Calculated properties

Calculations on Li_Zn–Ag_Zn in ZnO (zinc oxide) (charge 0, spin 1, about Cs symmetry, nucleus: Zn with 4 O at 1.95 to 2.01 Å, 3.26 Å from the atom with the most spin) with HSE06 yield a zinc-67 nuclear quadrupole coupling constant (NQCC) of 12.7 MHz, an asymmetry parameter η of 0.24, a net unpaired spin inside the atomic Voronoi polyhedron of 0.004 electrons, a s-projected spin magnetization within the atom's PAW sphere of -0.003 electrons, a spin-up minus spin-down p occupation in the atom's PAW sphere of -0.002 electrons and a d contribution to the site's PAW-sphere spin magnetisation of 0.009 electrons.

Calculations on Zn_Al–C_N in AlN (aluminum nitride) (charge -1, spin 1/2, about C3v symmetry, nucleus: Zn with 3 N at 2.00 Å and 1 C at 2.12 Å, part of the defect, 2.12 Å from the atom with the most spin) with HSE06 yield a zinc-67 nuclear quadrupole coupling constant (NQCC) of 30.3 MHz, an asymmetry parameter η of 0.00, a net unpaired spin inside the atomic Voronoi polyhedron of 0.107 electrons, a s-projected spin magnetization within the atom's PAW sphere of 0.005 electrons, a spin-up minus spin-down p occupation in the atom's PAW sphere of 0.059 electrons and a d contribution to the site's PAW-sphere spin magnetisation of 0.031 electrons.